Within PBE, tetragonal WCrO4 [P-421m] is found to have a net magnetic moment of 0.00 μB/atom.